DFT results

Within r2SCAN+D4, antimony chloride oxide (SbOCl) (space group No. 129) is found to have a calculated band gap of 2.15 eV.

silicon containing 10^19.92 B atoms/cm³ and 10^20 Sn atoms/cm³ as grown in a 10^−6 bar hydrogen ambient at 1200 °C was studied in VASP (PBEsol), where its log10 of the p-type carrier density in 1/cm³ equals 19.92, its acceptor depth equals 0.0263 eV, its log₁₀ of the charge carried by compensating defects in e per cm³ equals 13.23 and its supersaturation Δμ equals -0.120 eV.

Cu2GeI4 (space group No. 10) was studied in optB86b-vdW, where its magnetization M equals 0.00 μB/atom.

ordered Cs0.5Na0.5Pd2P2 (space group No. 26) was studied in r2SCAN, where its ρ equals 5.20 g/cc, its energy relative to competing phases equals 59 meV/atom, its cohesive energy per atom equals 3.70 eV/atom and its density of states at the Fermi energy equals 0.21 per eV per atom.

Within r2SCAN+rVV10, CuSe2Cl (space group P21/c) is found to have a volume of 23.3 Å³/atom.

Within r2SCAN+rVV10, Au3NbSe4 (gold niobium selenide) (space group No. 215) is found to have a ρ of 7.69 g/cc, an energy relative to competing phases of 106 meV/atom and a cohesive energy per atom of 3.95 eV/atom.

Within r2SCAN, the (001) surface of Sc3CoC4 (scandium cobalt carbide) (space group No. 71) (spin-paired calculation) is found to have a work function Φ of 1.96 eV.

Within r2SCAN+D3, LaHBr2 (space group No. 194) is found to have a calculated lowest direct bandgap of 4.19 eV.

The (101) surface of Li2BaGe (lithium barium germanide) (space group No. 59) was studied in PBE, where its surface energy γ equals 0.44 J m⁻².

Within r2SCAN+rVV10, AgCu2I3 (silver copper iodide) (space group No. 44) is found to have a magnetization M of 0.00 μB/atom.

KYSiSe4 (space group No. 4) was studied in r2SCAN+rVV10, where its formation enthalpy equals -1.43 eV/atom.

A neutral O vacancy in zirconium pyroarsenate (ZrAs2O7) (space group No. 15) (O-rich) was studied in r2SCAN, where its ΔEf equals 2.33 eV.